## orthorhombic Mn₂FeGe(100) surface (No. 40), 8.2 Å thick
PET-OMat-S (machine-learned potential) results
surface formation energy: 1.61 J/m^2

## chalcopyrite copper aluminium diselenide(110) surface, 6.0 Å thick
RPBE results
electron affinity (EA): 4.55 eV

## hexagonal Pb₃Sn(0001) surface (No. 194), 11.3 Å thick
r2SCAN results
remark: doubtful: it includes the strain energy of another functional's geometry
surface formation energy: 0.25 J/m^2

## brucite (H₂MgO₂), 2D form, 4 layers thick
TPSS results
theoretical bandgap: 3.58 eV

## hexagonal HfZrN₂(112̄0) surface (No. 187), 6.3 Å thick
PBE results
average distance from each atom to its closest neighbor: 2.138 Å
geometric slab thickness excluding atomic radii: 4.741 Å
minimum distance between any two atoms: 2.065 Å

## Hf3ZrMoWN6 (R3), neutral Zr vacancy, 48-atom cell
r2SCAN results
remark: doubtful: the cell's symmetry or starting geometry may have kept it from a lower structure
greatest distance moved by any host atom: 0.261 Å

## RuNiSi4 (P4/mmm), (101) surface, 9.6 Å film
PBE results
DOS within ~0.2 eV of EF: 0.496 states/eV per atom

## tetragonal aluminum arsenide (No. 119), neutral vacancy on the As sublattice (V_As), -1% biaxial strain in the (001) plane, 32-atom supercell
PBEsol results
average outward relaxation of the first-neighbor shell around the defect: -0.318 Å
greatest distance moved by any host atom: 0.419 Å